Mg2Ta7H11 (C2, No. 5)
functional: DFT-r2SCAN
total magnetic moment per atom: 0.00 Bohr magnetons per atom

TlFeMoF6 (I-4m2, No. 119)
functional: r2SCAN+U
total magnetic moment per atom: 0.00 Bohr magnetons per atom

Cs3BO3 (Cmcm)
functional: DFT-PBE
total magnetic moment per atom: 0.00 Bohr magnetons per atom

Sr4Ti3O10 (I4/mmm, No. 139)
functional: DFT-r2SCAN
total magnetic moment per atom: 0.00 Bohr magnetons per atom

rocksalt strontium oxide
functional: PBE0
total magnetic moment per atom: 0.00 Bohr magnetons per atom

strontium uranate (R-3m, No. 166)
functional: DFT-r2SCAN
total magnetic moment per atom: 0.00 Bohr magnetons per atom

Cr2I3Cl3 (P1)
functional: r2SCAN+rVV10
total magnetic moment per atom: 0.75 Bohr magnetons per atom

BaSeS (Cc)
functional: DFT-r2SCAN
total magnetic moment per atom: 0.00 Bohr magnetons per atom